{"formula": "Fe2 Ni1 W1", "sg": "I4̄m2, #119", "xc": "r²SCAN", "unscreened Drude plasma frequency ħω_p [eV]": 4.56, "minimum unscreened ħω_p over polarizations [eV]": 4.32, "lowest plasmon energy ħω_pl [eV]": 16.75, "solar absorptance at zero transmittance [%]": 41, "visible transmittance T_vis at a film thickness of 10 nm [%]": 14, "width of the hyperbolic region [eV]": 0.00}
{"formula": "Fe1 Ni1 Pt2", "sg": "P4/mmm, #123", "xc": "r²SCAN", "unscreened Drude plasma frequency ħω_p [eV]": 6.22, "lowest plasmon energy ħω_pl [eV]": 23.56, "quasi-static Q_LSPR (−ε1/ε2) at 633 nm": 0.12, "solar absorptance at zero transmittance [%]": 34, "visible transmittance T_vis at a film thickness of 10 nm [%]": 13, "width of the hyperbolic region [eV]": 0.00}